## orthorhombic CaCuC2 (Amm2)
r2SCAN+rVV10 results
average DOS within approximately ±0.2 eV of the Fermi level: 0.288 states/eV per atom
average vF: 4.717 10⁵ m/s

## tetragonal TiNb2Mn3 (P4/mmm), +1% strain along the [100] axis, no transverse cell relaxation
r2SCAN meta-GGA results
average DOS within approximately ±0.2 eV of the Fermi level: 0.523 states/eV per atom
spin polarization near EF: -47.89 %
highest spin magnetic moment among all atomic sites: 0.590 μ_B
strain-induced change in total energy: 1.608 meV/atom
uniaxial stress σ (positive in tension): 3.780 GPa